First-principles data

hybrid DFT (HSE06) predicts that orthorhombic CoNi5 (Amm2) has a near-Fermi-level density of states (DOS, window half-width ≈ 0.2 eV) of 0.353 states/eV per atom, a near-EF spin polarization of -42.48 % and a maximum atom-resolved spin moment of 2.171 μB.
PET-OMAD-S (machine-learned potential) gives monoclinic calcium metavanadate (CaV2O6) (C2/m) a volume per atom of 14.8 Å^3/atom.
hybrid DFT (HSE06) predicts that monoclinic PtGeNiSi3 (Pm) has a near-Fermi-level density of states (DOS, window half-width ≈ 0.4 eV) of 0.228 states/eV per atom.
DFT (LDA) gives tetragonal Y2CoNi4Si3 (P-4m2) a near-Fermi-level density of states (DOS, window half-width ≈ 0.2 eV) of 0.862 states/eV per atom, a near-EF spin polarization of -21.11 % and a maximum atom-resolved spin moment of 1.344 μB.